DFT results

lanthanum orthovanadate (LaVO4) (I41/a, tetragonal), (001) facet, 14.8 Å thick film / HSE06 / CBM depth below vacuum 3.2 eV
orthorhombic-I HfO2 (Pbca), (010) surface, 15.0 Å film / N12 / CBM depth below vacuum 3.1 eV; vs measured: HfO2 (phase not stated): electron affinity = 2.5 eV
BaZnSi (P63/mmc), (11-20) surface, 8.6 Å film / HSE06 / CBM depth below vacuum 2.7 eV
NaClF2 (R-3m, rhombohedral), (10-10) facet, 6.5 Å thick film / GGA-PBEsol / CBM depth below vacuum 4.8 eV
BeZnTe2 (Pmc21, orthorhombic), (010) facet, 7.1 Å thick film / HSE06 / CBM depth below vacuum 2.8 eV
antiferroelectric sodium cyanide, (001) facet, 4.9 Å thick film / r²SCAN / CBM depth below vacuum 1.9 eV
ordered GaP0.2Sb0.8 (Imm2, orthorhombic), (100) facet, 6.3 Å thick film / LDA / CBM depth below vacuum 4.9 eV
BaMgO2 (P4/nmm, tetragonal), (100) facet, 9.8 Å thick film / r2SCAN+D4 / CBM depth below vacuum 1.0 eV
SrHN (Cmcm, orthorhombic), (110) facet, 12.0 Å thick film / HSE06 / CBM depth below vacuum 1.3 eV
RbLi2BiCl6 (R-3), (11-20) surface, 9.9 Å film / HSE06 / CBM depth below vacuum 3.3 eV
arsenious oxide (As2O3) (C2, monoclinic), isolated sheet, 4-layer stack / rVV10 / CBM depth below vacuum 2.7 eV
IrAsTe (P21/c, monoclinic), (001) facet, 12.4 Å thick film / HISS+SOC / CBM depth below vacuum 4.4 eV
Na3LaCl6 (R-3, rhombohedral), (11-20) facet, 10.5 Å thick film / r²SCAN / CBM depth below vacuum 2.9 eV
ordered Mg0.5Cd0.5Te (C2/m, monoclinic), (010) facet, 8.4 Å thick film / HSE06 / CBM depth below vacuum 4.4 eV
SrAu2SiSe4 (I222, orthorhombic), (100) facet, 16.4 Å thick film / r2SCAN+D4 / CBM depth below vacuum 3.8 eV
scandium sesquitelluride (Sc2Te3) (R-3, rhombohedral), (11-20) facet, 14.1 Å thick film / HSE06 / CBM depth below vacuum 4.7 eV
RbRuF6 (R-3m), (11-20) surface, 11.7 Å film / r2SCAN+D3(BJ)-ATM / CBM depth below vacuum 6.4 eV
Si2GeSn (Ama2), (100) surface, 12.1 Å film, hydrogen-capped / rev-vdW-DF2 / CBM depth below vacuum 3.9 eV
SrMgZn2F8 (Cmmm, orthorhombic), (010) facet, 10.6 Å thick film / GGA-PBEsol / CBM depth below vacuum 3.2 eV
PdTl2F6 (Fm-3m), (110) surface, 6.0 Å film / HSE06 / CBM depth below vacuum 4.5 eV
antiperovskite Sr3GeO (Pnma, orthorhombic), (001) facet, 3.5 Å thick film / r²SCAN / CBM depth below vacuum 2.4 eV
SrAgBiSe3 (P21/m, monoclinic), (010) facet, 4.2 Å thick film / r²SCAN / CBM depth below vacuum 3.4 eV
ordered In0.2Ga0.6Al0.2P (Cm, monoclinic), (010) facet, 5.9 Å thick film / r2SCAN+D4 / CBM depth below vacuum 4.8 eV
zirconium(IV) oxide (ZrO2) (C2/m, monoclinic), (010) facet, 10.4 Å thick film / HISS+SOC / CBM depth below vacuum 1.6 eV; vs measured: ZrO2 (phase not stated): electron affinity = 2.07 eV
YFeF6, Co incorporated on the Fe sublattice in a sheet, 16.7% Co substitution / HSE06 / CBM depth below vacuum 6.3 eV
lanthanum iron oxide (LaFeO3) (R-3c, rhombohedral), (11-20) facet, 5.4 Å thick film / HSE06 (remark: doubtful) / CBM depth below vacuum 3.4 eV
NaCrSe2 (R3m, rhombohedral), (11-20) facet, 9.3 Å thick film / HSE06 / CBM depth below vacuum 4.1 eV
SnPtS3Se (Cm, monoclinic), isolated sheet, thickness 1 layer / LDA (remark: doubtful) / CBM depth below vacuum 5.0 eV
ordered GaSe0.5S0.5 (R3m, rhombohedral), isolated sheet, 4-layer stack / LDA (remark: doubtful) / CBM depth below vacuum 4.0 eV
BiTe2 (C2/m), sheet, 3 layers / HISS / CBM depth below vacuum 3.9 eV
ordered Cs0.5K0.5C (Pnma, orthorhombic), (010) facet, 14.6 Å thick film / HISS / CBM depth below vacuum 0.7 eV
MnTeMoO6, Cl substituting for O (3-fold site) in a sheet, 1 in 24 / GGA-PBEsol (remark: not the ground state; doubtful) / CBM depth below vacuum 4.9 eV